GGA-PBEsol predicts that C4CdCoN4Se4 [I-4] has a highest spin magnetic moment among all atomic sites of 2.256 μ_B.

LDA gives F34Fe7Sn7 [C2/m] (same cell size and shape as Fe7Pb7F34) a highest spin magnetic moment among all atomic sites of 4.078 μ_B.

LDA gives Au2LiMn [Fm-3m] (tetrahedral spin order) a highest spin magnetic moment among all atomic sites of 3.704 μ_B.

HSE gives F6HgRb2Ru [Fm-3m] a highest spin magnetic moment among all atomic sites of 1.680 μ_B.